Simulation summary

At the r2SCAN level, substitutional Au on the Cd site (site 3 of 3) in CuCd3Th8 (space group P422) (1 out of 6) shows a substitution energy of -1.07 eV. At the PBEsol level, SnGeSi (space group P3m1) shows a near-Fermi-level density of states (DOS, window half-width ≈ 0.4 eV) of 0.088 states/eV per atom. According to PBE, NbTaP2O10 (space group P4mm) has a formation energy per atom of -2.51 eV per atom. At the HSE06 level, Sr3VMnO8 (space group R3m) (remark: doubtful) shows a calculated widest DOS gap near the Fermi level EF of 3.428 eV. According to PBEsol, the (010) Sn8AuPd surface (space group C222) (17.4-Å-thick slab) has a mean nearest-neighbour distance of 2.771 Å, a distance between the top and bottom atomic planes of the slab of 14.28 Å and a minimum nearest-neighbour distance of 2.723 Å. According to PBE+D3(BJ), MoSSe (space group P-3m1) has an average volume per atom of 18.5 Å^3/atom. According to PBE, the (10-10) surface of MgAl (space group R-3m) (9.6 Å film) has a surface energy of 0.71 J/m^2. According to PBE, the (10-10) YLa surface (space group R-3m) (4.2-Å-thick slab) has a calculated band-gap energy of 0.00 eV. When bulk YLa (phase not stated) is measured, the band gap is 0 eV (a metal, no gap). According to LDA, a nanosheet of W3MoTe8 has a CBM depth below vacuum of 3.79 eV. At the SevenNet-0 (machine-learned potential) level, Y4PS3 (space group Pm-3m) shows a formation energy per atom of -1.98 eV per atom. At the mBJ level, substitutional Se on the As site (site 1 of 3) in Al5P2As3 (space group R3m) (1 out of 9) shows a calculated widest DOS gap near the Fermi level EF of 1.928 eV and a calculated energy gap between occupied and unoccupied states of 0.000 eV. According to PBE0, neutral antisite Al on the Y sublattice (site 2 of 2) in AlScY2N4 (space group P2/m) (periodic cell with 32 atoms) has a calculated widest DOS gap near the Fermi level EF of 2.269 eV and a calculated energy gap between occupied and unoccupied states of 2.269 eV. According to PBEsol, substitutional Cu on the Zn site in ZnMgGeO4 (space group Imma) (1 out of 4) (remark: doubtful: it includes the strain energy of another functional's geometry) has a substitution energy of 2.16 eV. According to PBEsol, beta-silver telluride (space group P21/c) (remark: doubtful) has a near-Fermi-level density of states (DOS, window half-width ≈ 0.4 eV) of 0.088 states/eV per atom. According to PBE, the (110) surface of MnCo3 (space group Pmmm) (4.0 Å film) (remark: doubtful: the cells may differ in a second way, such as a distortion that only some of them made, so their differences needn't come from the stated change) has a surface energy of 2.04 J/m^2. According to PBEsol, the (10-10) TiZrN2 surface (space group R-3m) (4.5-Å-thick slab) has a surface energy of 2.94 J/m^2.